{"compound": "the Σ33 (118)[1-10] symmetric tilt grain boundary in fcc Al", "method": "r2SCAN meta-GGA", "radius of the largest interstitial hole, to the nearest nucleus [Å]": 2.42}
{"compound": "orthorhombic ordered Hf0.5Zr0.5O2", "space_group": "Cmmm", "system": "point defect Er_{Zr}, best-case growth conditions for incorporation, μ_Er = -8.1 eV and μ_Zr = -9.04 eV with the elemental standard states as zero", "method": "r2SCAN with HSE06 band edges", "remark": "the host itself is unstable; the chemical potentials are unsure; the guest's 4f shell is frozen; not checked against measurements", "formation energy with Fermi level at valence band top (charge +1) [eV]": 2.15, "formation energy with Fermi level at valence band top (charge -1) [eV]": 2.53, "formation energy with Fermi level in mid gap [eV]": -0.12}
{"compound": "non-crystalline InGaZnO4", "system": "O atom (bonded to 1 In, 1 Ga and 2 Zn; 3.27 Å from the defect) at an O vacancy holding one H (charge -1; as H on metal; the missing O was bonded to 2 Ga and 2 Zn; nearest metals Zn at 2.0 Å, Ga at 2.0 Å, Zn at 2.0 Å, Ga at 2.4 Å and Zn at 3.3 Å)", "method": "HSE06 on r2SCAN geometries", "remark": "such values missed their lab check; a learned potential made the glass; metals trap two of the electrons, and in HSE06 such forms are almost never as stable as charge +1", "quadrupole coupling C_Q of ¹⁷O [MHz]": 2.98}
{"compound": "cubic AlAs", "space_group": "F-43m", "system": "under uniaxial tension along [110], all other stress components relaxed", "method": "r2SCAN meta-GGA", "distance between the Al-As neighbours that the load stretches most (at 12.5% tensile strain) [Å]": 2.575, "distance between the Al-As neighbours that the load stretches most (at 15% tensile strain) [Å]": 2.602, "distance between the Al-As neighbours that the load stretches most (at 17.5% tensile strain) [Å]": 2.630, "distance between the Al-As neighbours that the load stretches most (at 20% tensile strain) [Å]": 2.659, "distance between the Al-As neighbours that the load stretches most (at 22.5% tensile strain) [Å]": 2.688, "distance between the Al-As neighbours that the load stretches most (at 25% tensile strain) [Å]": 2.717}
{"compound": "SnCl4 adsorbed on hydroxylated anatase TiO2(001), with 4.7 terminal OH per nm²", "system": "coverage 0.78 per nm², intact", "method": "ωB97M-V//r2SCAN+rVV10", "remark": "not checked against measurements; the real surface's reconstruction is left out", "adsorption energy (negative if bound) [eV]": -0.80}
{"compound": "hexagonal Pd2Si", "space_group": "P-62m", "system": "vacancy-mediated Pd self-diffusion jump, Pd(3f) → Pd(3g), d = 2.82 Å, Δr = (-0.34, 0, 0.5) in fractional coordinates", "method": "RPBE + a wind-force scattering model", "remark": "the same calculation in r2SCAN missed its lab check; the crystal distorts easily, so it may depend on the cell; its sign is often wrong in transition metals", "electron-wind coefficient K, the wind's effective charge times the resistivity (negative if pushed along the electron flow) (current along the jump) [μΩ cm]": -193}
{"compound": "amorphous In-Zn mixed oxide with a molar In-to-Zn ratio of 1:1", "system": "O atom (bonded to 4 Zn at 1.89 to 2.04 Å), defect-free, melt-quenched sample 4", "method": "HSE06 on r2SCAN geometries", "remark": "such values missed their lab check; a learned potential made the glass", "quadrupole coupling C_Q of ¹⁷O [MHz]": -2.64}
{"compound": "interstitial-type H defect near the boundary of non-crystalline ZrO2 on non-crystalline SiO2", "system": "host a-ZrO2, depth from interface 1: 4.6 Å, bonded neighbors: 1 O at q = +1, 3 Zr at q = -1", "method": "r2SCAN meta-GGA", "remark": "one site in one model; a metastable level in HSE06; the H stays a proton, with its electrons on the stack's own atoms; its depth differs with its charge; the same calculation in HSE06 missed its lab check", "transition level above valence band of amorphous ZrO2 (0/-1) [eV]": 1.14}
{"compound": "gaseous SiH2(NHMe2)", "system": "name: (dimethylamine)dihydridosilicon", "method": "CCSD(T)//ωB97X-D3(BJ)", "remark": "not checked against measurements; the ion is at best metastable; a dipole-bound anion wouldn't show in this basis", "adiabatic electron affinity (the anion is in loosely held pieces) [eV]": -0.01}
{"compound": "Si–H bond-breaking reaction of the model silicon cluster Si(SiH3)2F-H with water in the aqueous phase", "system": "3 additional explicit water molecules, pure water, associative mechanism", "method": "PBE0-D3(BJ)/SMD//B3LYP-D4", "remark": "this method missed its lab check; the change with temperature is unreliable", "log10 of the Eyring rate per bond in s⁻¹ (80 °C, in pure water)": 2.1, "log10 of the Eyring rate per bond in s⁻¹ (160 °C, in pure water)": 2.5}
{"compound": "Ni5Al3", "space_group": "Cmmm", "system": "r2SCAN structure, axes c < a < b", "method": "PBEsol + Boltzmann transport with a constant mean free path", "remark": "the same calculation in r2SCAN missed its lab check", "apparent carrier density from the size of the mean Hall coefficient at 295 K [×10²² cm⁻³]": 2.22, "Hall mobility at 295 K per nm of mean free path [cm²/(V s)]": 2.27}
{"compound": "cubic Si", "space_group": "Fd-3m", "system": "boron interstitial at the 90° Shockley partial, Burgers vector 1/6⟨112⟩, line along ⟨110⟩, glide plane (111), core structure: glide set, with the single-period reconstruction, one defect per 15.4 Å of line", "method": "r2SCAN meta-GGA", "distance from B to its nearest atom (in the bulk, charge +1) [Å]": 2.02, "Löwdin charge of B (in the bulk, charge +1) [e]": -0.68}